Task: estimate the r²SCAN result for LuRe2 (space group P63/mmc).
Answer: interband contribution to ε2 at 0.5 eV 63, interband contribution to ε2 at 0.75 eV 57, interband contribution to ε2 at 1 eV 49, interband contribution to ε2 at 1.25 eV 44, interband contribution to ε2 at 1.5 eV 43 and interband contribution to ε2 at 2 eV 31

Q: What does r²SCAN give for ZnAuCoNb (space group P4mm)?
A: The interband contribution to ε2 at 3 eV is 15 and the interband contribution to ε2 at 5 eV is 10.

Q: What does r²SCAN give for YSc2Rh (space group Immm)?
A: The interband contribution to ε2 at 3 eV is 9.5 and the interband contribution to ε2 at 5 eV is 7.9.

Task: estimate the r2SCAN+rVV10 result for BiSbP (space group P-1).
Answer: interband contribution to ε2 at 3 eV 20 and interband contribution to ε2 at 5 eV 6.6

Task: estimate the r²SCAN result for Ir3RhLa2Si4 (space group P-4m2).
Answer: interband contribution to ε2 at 3 eV 13 and interband contribution to ε2 at 5 eV 9.5

Task: estimate the r²SCAN result for Zr2HfY3N6 (space group C2/m).
Answer: interband contribution to ε2 at 0.5 eV 22, interband contribution to ε2 at 0.75 eV 8.1, interband contribution to ε2 at 1 eV 3.6, interband contribution to ε2 at 1.25 eV 2.1, interband contribution to ε2 at 1.5 eV 1.4 and interband contribution to ε2 at 2 eV 0.67

Q: What does r²SCAN give for Mg7Ca2 (space group R-3m)?
A: The interband contribution to ε2 at 0.5 eV is 83, the interband contribution to ε2 at 0.75 eV is 62, the interband contribution to ε2 at 1 eV is 41, the interband contribution to ε2 at 1.25 eV is 26, the interband contribution to ε2 at 1.5 eV is 19 and the interband contribution to ε2 at 2 eV is 11.

Task: estimate the r2SCAN+rVV10 result for BiY4As2Te (space group P2/m).
Answer: interband contribution to ε2 at 3 eV 10 and interband contribution to ε2 at 5 eV 10

Task: estimate the r²SCAN result for CaLiGe2 (space group Pnma).
Answer: interband contribution to ε2 at 0.5 eV 21, interband contribution to ε2 at 0.75 eV 18, interband contribution to ε2 at 1 eV 12, interband contribution to ε2 at 1.25 eV 6.8, interband contribution to ε2 at 1.5 eV 8.3 and interband contribution to ε2 at 2 eV 7.7

Task: estimate the r²SCAN result for Hf5ScC6 (space group C2/m).
Answer: interband contribution to ε2 at 0.5 eV 37, interband contribution to ε2 at 0.75 eV 33, interband contribution to ε2 at 1 eV 28, interband contribution to ε2 at 1.25 eV 23, interband contribution to ε2 at 1.5 eV 16 and interband contribution to ε2 at 2 eV 12

Q: What does r²SCAN give for ZnRuCa2N (space group P4/mmm)?
A: The interband contribution to ε2 at 0.5 eV is 36, the interband contribution to ε2 at 0.75 eV is 25, the interband contribution to ε2 at 1 eV is 28, the interband contribution to ε2 at 1.25 eV is 27, the interband contribution to ε2 at 1.5 eV is 21 and the interband contribution to ε2 at 2 eV is 13.

Q: What does r²SCAN give for Ga8Pd4Sr (space group I4/mmm)?
A: The interband contribution to ε2 at 0.5 eV is 74, the interband contribution to ε2 at 0.75 eV is 58, the interband contribution to ε2 at 1 eV is 42, the interband contribution to ε2 at 1.25 eV is 31, the interband contribution to ε2 at 1.5 eV is 29 and the interband contribution to ε2 at 2 eV is 24.

Q: What does r²SCAN give for PtNiSr (space group P63/mmc)?
A: The interband contribution to ε2 at 0.5 eV is 9.6, the interband contribution to ε2 at 0.75 eV is 16, the interband contribution to ε2 at 1 eV is 22, the interband contribution to ε2 at 1.25 eV is 21, the interband contribution to ε2 at 1.5 eV is 24 and the interband contribution to ε2 at 2 eV is 17.

Task: estimate the r²SCAN result for TlLu3N (space group Pm-3m).
Answer: interband contribution to ε2 at 0.5 eV 0.02, interband contribution to ε2 at 0.75 eV 0.00, interband contribution to ε2 at 1 eV 1.5, interband contribution to ε2 at 1.25 eV 5.9, interband contribution to ε2 at 1.5 eV 12 and interband contribution to ε2 at 2 eV 26

Task: estimate the r²SCAN result for Au2Cu4La3 (space group C2/m).
Answer: interband contribution to ε2 at 0.5 eV 56, interband contribution to ε2 at 0.75 eV 49, interband contribution to ε2 at 1 eV 47, interband contribution to ε2 at 1.25 eV 40, interband contribution to ε2 at 1.5 eV 19 and interband contribution to ε2 at 2 eV 6.0

Task: estimate the r²SCAN result for PrNi2Bi2 (space group P4/nmm).
Answer: interband contribution to ε2 at 0.5 eV 77, interband contribution to ε2 at 0.75 eV 45, interband contribution to ε2 at 1 eV 32, interband contribution to ε2 at 1.25 eV 19, interband contribution to ε2 at 1.5 eV 20 and interband contribution to ε2 at 2 eV 18